{"formula": "tetragonal Co2Rh", "sg": "P4/nmm, tetragonal", "case": "(1 0 0) face, thickness t = 10.3 Å", "xc": "r²SCAN", "work function [eV]": 4.44}
{"formula": "tetragonal MoNb4", "sg": "I4/m, tetragonal", "case": "(1 1 0) face, thickness t = 10.3 Å", "xc": "optB88-vdW", "work function [eV]": 3.33}
{"formula": "tetragonal Cu2RhMg3", "sg": "P4/mmm, tetragonal", "case": "(1 1 0) face, thickness t = 6.6 Å", "xc": "r2SCAN+SOC", "work function [eV]": 4.10}
{"formula": "hexagonal Co6ScGe4Si2", "sg": "P6/mmm, hexagonal", "case": "(10-11) face, thickness t = 3.7 Å", "xc": "vdW-DF3-opt2", "work function [eV]": 4.82}
{"formula": "tetragonal Sc4AsSe4", "sg": "I4/m, tetragonal", "case": "(1 1 0) face, thickness t = 18.0 Å", "xc": "r²SCAN", "work function [eV]": 3.72}
{"formula": "orthorhombic AlRu3Sc2", "sg": "Cmmm, orthorhombic", "case": "(0 1 0) face, thickness t = 13.1 Å", "xc": "HSE06", "work function [eV]": 4.19}
{"formula": "monoclinic Ir2Fe", "sg": "C2/m, monoclinic", "case": "(0 0 1) face, thickness t = 12.1 Å", "xc": "HSE06", "remark": "not the ground state", "work function [eV]": 5.20}
{"formula": "tetragonal Ni3PtCo", "sg": "I4mm, tetragonal", "case": "(1 1 0) face, thickness t = 3.6 Å", "xc": "r²SCAN", "work function [eV]": 5.11}
{"formula": "PdTeI2", "case": "sulfur-for-iodine substitution (S(I)) (2-fold site) in a sheet, 12.5% S doping", "xc": "r²SCAN", "remark": "doubtful", "work function [eV]": 5.95}
{"formula": "cubic GaRuMnTa", "sg": "F-43m, cubic", "case": "(1 1 0) face, thickness t = 4.3 Å", "xc": "PBEsol+SOC", "work function [eV]": 4.52}
{"formula": "tetragonal MnCaSb2", "sg": "P4/nmm, tetragonal", "case": "(1 0 0) face, thickness t = 6.4 Å", "xc": "HISS", "remark": "not the ground state; doubtful", "work function [eV]": 4.09}
{"formula": "monoclinic Tc2P3", "sg": "C2/m, monoclinic", "case": "(1 0 0) face, thickness t = 15.3 Å", "xc": "r²SCAN", "work function [eV]": 5.23}